Simulation summary

Within HSE06 on r²SCAN geometries, a Zn atom (bonded to 4 O; to 5 O without the defect; 2.56 Å from the defect) at an O vacancy holding one H (charge -1; as H on metal; the missing O was bonded to 1 In and 3 Zn; nearest metals Zn at 1.7 Å, Zn at 1.9 Å, Zn at 2.6 Å, In at 3.1 Å and Ga at 3.3 Å) in am-InGaZnO4 (remark: such values missed their lab check; a learned potential made the glass; metals trap two of the electrons, and in HSE06 such forms are almost never as stable as charge +1; the sign means little, as η is near 1) is found to have a quadrupole coupling C_Q of ⁶⁷Zn of -25.0 MHz. wurtzite-type GaN with scandium substituted on 16.7% of the cation sites ((0001) film, -1% biaxial strain, one Ga40Sc8N48 SQS, single-domain) was studied in PBEsol (remark: the same calculation in r2SCAN+rVV10 missed its lab check), where its piezoelectric constant d33,f of a clamped film (along its normal) equals 2.96 pm/V. An O atom (bonded to 2 In and 2 Ga; 2.42 Å from the defect) at an O vacancy holding two H (charge 0; as two H on metals; the missing O was bonded to 1 In, 1 Ga and 2 Zn; nearest metals Zn at 1.7 Å, Ga at 1.9 Å, Zn at 2.3 Å, In at 2.4 Å and Zn at 3.5 Å) in a-In–Ga–Zn–O with cation ratio In:Ga:Zn = 1:3:2 was studied in HSE06 on r²SCAN geometries (remark: such values missed their lab check; a learned potential made the glass), where its quadrupole coupling C_Q of ¹⁷O equals -1.65 MHz. Within r²SCAN+rVV10, a C atom (in C2H6Al; bonded to 3 H and Al; one of 2 alike) of reacted AlMe3 (split into C2H6AlCl (with Cl from the slab, with no bond to the surface) and CH3 (on Si)) on Cl-terminated Si(100)-(2×1) (one Cl per dimer atom) (adsorption density 0.85 nm⁻²) (remark: other products may be lower) is found to have a bond length C-H of 1.09 Å, a bond length C-Al of 1.94 Å and a height above the adsorbate-free surface's top heavy atom of 3.2 Å. TiP-type HfP (P63/mmc) (r2SCAN structure) was studied in r²SCAN+SOC, where its ballistic conductance per area (across the (0001) plane) equals 0.196 ×10¹⁵ S/m², its ballistic conductance per area (across the (10-10) plane) equals 0.273 ×10¹⁵ S/m², its ballistic conductance per area (across the (11-20) plane) equals 0.281 ×10¹⁵ S/m² and its ballistic conductance per area (across the (10-11) plane) equals 0.271 ×10¹⁵ S/m². Within r2SCAN, an O atom (bonded to 2 Ga and 1 Zn at 1.82 to 1.96 Å) in a-In–Ga–Zn–O with cation ratio In:Ga:Zn = 1:4:1 (no defects, quench #1) (remark: such values missed their lab check; a learned potential made the glass) is found to have a quadrupole coupling C_Q of ¹⁷O of 5.40 MHz and a field-gradient asymmetry η of 0.17. the elementary step CH3OH* → CH2OH* + H* on EtCp-covered Ru(0001) (1.3 EtCp nm⁻²) (lateral cell area: 1.59 nm²) was studied in RPBE//rev-vdW-DF2 (remark: any barrier to entering the layer is left out), where its energy of the transition state relative to the gas-phase reactant equals 1.03 eV. A Ga atom (neighbours O at 1.85, 1.86 and 1.87 Å; H at 1.67 Å; nearest metal Zn at 3.08 Å; 1.67 Å from the defect) at an O vacancy holding one H (charge -1; as H on metal; the missing O was bonded to 2 Ga and 1 Zn; nearest metals Zn at 1.7 Å, Ga at 1.8 Å, Ga at 2.6 Å, Zn at 2.9 Å and In at 3.2 Å) in a-In–Ga–Zn–O with cation ratio In:Ga:Zn = 2:1:2 was studied in LAK on r²SCAN geometries (remark: such values missed their lab check; a learned potential made the glass; it may ionize in a larger cell; metals trap two of the electrons, and in HSE06 such forms are almost never as stable as charge +1; includes a lasting rearrangement of the glass), where its quadrupole coupling C_Q of ⁷¹Ga equals 26.0 MHz and its field-gradient asymmetry η equals 0.57.